First-principles data

binary-encounter-Bethe (BEB) theory on Hartree-Fock orbitals with an ωB97M-V threshold run on gaseous CuBr, name: copper monobromide (remark: not checked against measurements; its ionization threshold is unsure; Hartree-Fock's electronic state may differ from DFT's) finished: electron-impact ionization rate coefficient (Maxwellian electrons, kT = 2 eV) = 4.3e-16 m³/s, electron-impact ionization rate coefficient (Maxwellian electrons, kT = 3 eV) = 2.9e-15 m³/s, electron-impact ionization rate coefficient (Maxwellian electrons, kT = 5 eV) = 1.5e-14 m³/s, electron-impact ionization rate coefficient (Maxwellian electrons, kT = 10 eV) = 6.5e-14 m³/s
HSE run on V_O near the m-HfO2(001)/a-SiO2 interface, 2.0 Å from interface 1 in a-SiO2, coordinated by 2 Si (remark: one site in one model; a metastable level; a nearby site is lower; a lower state of another sort isn't counted; this method missed its lab check) finished: transition level above valence band of monoclinic HfO2 (+1/0) = 4.03 eV, transition level below conduction band of monoclinic HfO2 (+1/0) = 1.66 eV, transition level above valence band of amorphous SiO2 (+1/0) = 4.57 eV, transition level below conduction band of amorphous SiO2 (+1/0) = 2.90 eV
r2SCAN+rVV10 run on amorphous phase of CaMgSi2O6, reaction Si-O + H2O → Si-OH + H-O of one molecule with one Si-O bond, mean value for 3 representative bonds (remark: this method missed its lab check on reaction energies; a learned potential made the glass; the search is unsure in glasses with a metal; at some sites the attacked bond doesn't fully break; at some sites it includes a lasting rearrangement of the glass) finished: reaction energy (from the free gas and the empty glass, negative if favourable) = 0.15 eV
r2SCAN+rVV10 run on bare ruthenium(0001), reaction RuO4 → RuO3* + O* at a full inhibitor layer of pivalic acid (bound by tBuCOOH → C5H9O2* + ½ H2; 3.8 per nm²), less one molecule per cell,, surface cell area 1.57 nm² (remark: an unconfirmed saddle; other bonds change too) finished: Bader charge of the reacting O atom at the transition state = -0.94 e